Computed values

Crystal  Symmetry  System  Theory  Remark  Result
zincblende aluminum monophosphide  F-43m  Ar interstitial defect (Ar_{i}), in the growth that favours it most, with chemical potentials relative to the elements of 0 eV for Ar  r2SCAN with HSE06 band edges  a lower state may be missing; not checked against measurements  formation energy (charge 0, Fermi level at VBM) 5.52 eV; defect formation energy at mid-gap 5.52 eV
zincblende boron nitride  -  substitutional Ca on the B site (Ca_{B}), in the growth that favours it most, with chemical potentials relative to the elements of -1.61 eV for Ca and -1.6 eV for B  r2SCAN with HSE06 band edges + a polaron self-interaction correction  not converged with the cell's size; not checked against measurements  formation energy (charge 0, Fermi level at VBM) 11.16 eV
hexagonal La2O3  P-3m1  Au on La's site, with the pure elements as reservoirs  hybrid DFT (HSE06)  a hybrid suits this metal reservoir poorly; not checked against measurements  formation energy (charge -2, Fermi level at VBM) 13.69 eV; formation energy (charge -4, Fermi level at VBM) 21.45 eV
zircon-type ZrSiO4  -  substitutional Ir on the Si site (Ir_{Si}), with the pure elements as reservoirs  hybrid DFT (HSE06)  a hybrid suits this metal reservoir poorly; not checked against measurements  formation energy (charge -1, Fermi level at VBM) 13.69 eV; formation energy (charge -2, Fermi level at VBM) 18.52 eV; formation energy (charge -3, Fermi level at VBM) 23.58 eV; formation energy (charge -4, Fermi level at VBM) 28.94 eV